OH-terminated amorphous SiO2 (4.1 OH nm⁻²), reaction C2F3O2* + H2 → CF3COOH + H* at a full inhibitor layer of CF3COOH (bound by CF3COOH + OH* → C2O2F3* + H2O; 3.4 per nm²), 1.45 nm² slab cell, gas phase at 10 Pa by transition-state theory on rev-vdW-DF2//r2SCAN+rVV10 (remark: r2SCAN+rVV10 missed its lab check on layers' densities and losses; one patch of a glass that a learned potential made; the loss may only thin the layer; the slab has a lower form) => log10 of the net rate per site in s⁻¹, ignoring competing reactions (150 °C) -19.2, log10 of the net rate per site in s⁻¹, ignoring competing reactions (250 °C) -15.2, log10 of the net rate per site in s⁻¹, ignoring competing reactions (350 °C) -12.4, log10 of the net rate per site in s⁻¹, ignoring competing reactions (450 °C) -10.5
AlN(0001) with every outermost Al atom capped by NH2 or NH3 in a 3:1 ratio, after MoO2Br2 reacts at N-H* to give N-MoO2Br* and HBr, reaction MoO2Br* + H2 → MoHO2* + HBr, 1.00 nm² slab cell, gas phase at 10 Pa by transition-state theory on optB88-vdW//r2SCAN+rVV10 (remark: not checked against measurements; an unconfirmed saddle; the adsorbed by-product has given its proton to another atom; the polar slab has an unscreened field; the precursor's own reaction is doubtful; with estimated vibrations) => log10 of the net rate per site in s⁻¹, ignoring competing reactions (150 °C) -14.5, log10 of the net rate per site in s⁻¹, ignoring competing reactions (250 °C) -11.0, log10 of the net rate per site in s⁻¹, ignoring competing reactions (350 °C) -8.5, log10 of the net rate per site in s⁻¹, ignoring competing reactions (450 °C) -6.8
bare W(110), HfCl4 adsorbed on a full inhibitor layer of pinacolborane (bound by HBpin → BC6H12O2* + ½ H2; 2.7 per nm²), less one molecule per cell,, 1.48 nm² cell by r2SCAN+rVV10 (remark: not checked against measurements; the inhibitors move aside, over an unknown barrier) => molecular adsorption energy (negative if bound) -3.06 eV
wurtzite CoO(0001) with 5.7 bridging OH per nm² (a model of cobalt's native oxide), reaction Ru(tmm)(CO)3 → Ru(tmm)(CO)2* + CO (Ru(tmm)(CO)3 = tricarbonyl(trimethylenemethane)ruthenium) at a full inhibitor layer of aniline (bound by aniline + OH* → C6H6N* + H2O; 3.6 per nm²), less one molecule per cell,, 1.40 nm² cell by optB88-vdW//r2SCAN+rVV10 (remark: not checked against measurements; from a constrained structure, not a true saddle; this method nearly closes the oxide's gap) => transition-state energy (relative to the separated reactants) 0.27 eV, activation barrier (from the adsorbed state) 1.08 eV, shift of the transition-state energy by the inhibitor (inhibited less uninhibited surface, each at its best site) -0.36 eV
bare (110) face of copper, reaction Ru(tmm)(CO)3 → C7H5O3Ru* + H* (by C-H scission; Ru(tmm)(CO)3 = tricarbonyl(trimethylenemethane)ruthenium), 1.08 nm² slab cell, gas phase at 10 Pa by transition-state theory on rev-vdW-DF2//r2SCAN+rVV10 (remark: this method missed its lab check on sticking probabilities; a higher saddle may lie on the way; assumes that the H is carried off; the adsorbed molecule has a nearly broken bond; with estimated vibrations) => log10 of the net rate per site in s⁻¹, ignoring competing reactions (150 °C) 1.2, log10 of the net rate per site in s⁻¹, ignoring competing reactions (250 °C) 3.5, log10 of the net rate per site in s⁻¹, ignoring competing reactions (350 °C) 4.1, log10 of the net rate per site in s⁻¹, ignoring competing reactions (450 °C) 4.1
bare (0001) face of ruthenium, reaction [C4H10O3Si]H* + HfCp(NMe2)3 → [C4H10O3Si]Hf(C5H5)(NMe2)2* + HNMe2 (HfCp(NMe2)3 = (cyclopentadienyl)tris(dimethylamido)hafnium) at a full inhibitor layer of butyltrihydroxysilane (bound by Si(nBu)(OH)3 → SiC4H11O3* + ½ H2; 5.1 per nm²), less one molecule per cell,, in-plane cell area 1.57 nm² by rev-vdW-DF2//r2SCAN+rVV10 (remark: not checked against measurements; a product has no bond to the surface, and might desorb; the reference layer relaxed to a lower form) => reaction energy (from the separated reactants to the adsorbed products) 0.40 eV
OH-terminated amorphous HfO2 (6.7 OH nm⁻²), reaction [C7H7N]H* + Hf(NMe2)4 → [C7H7N]Hf(NMe2)3* + HNMe2 (Hf(NMe2)4 = tetrakis(dimethylamido)hafnium) at a full inhibitor layer of p-toluidine (bound by toluidine + OH* → C7H8N* + H2O; 4.2 per nm²), 1.19 nm² slab cell, gas phase at 10 Pa by transition-state theory on r2SCAN+rVV10 (remark: not checked against measurements; from a constrained structure, not a true saddle; one patch of a glass that a learned potential made; the final products' energy is unknown; with estimated vibrations) => log10 of the net rate per site in s⁻¹, ignoring competing reactions (150 °C) -55.6, log10 of the net rate per site in s⁻¹, ignoring competing reactions (250 °C) -46.4, log10 of the net rate per site in s⁻¹, ignoring competing reactions (350 °C) -40.2
disordered RuO2 layer on Ru(0001), with 3.8 OH per nm² (a model of ruthenium's native oxide), carrying the product of O-H* + Mo(NMe2)4 → O-Mo(NMe2)3* + HNMe2, H2 adsorbed, in-plane cell area 1.57 nm² by rev-vdW-DF2//r2SCAN+rVV10 (remark: not checked against measurements; its electronic state is in doubt; one patch of a glass that a learned potential made; the precursor's own reaction is doubtful) => molecular adsorption energy (negative if bound) -0.23 eV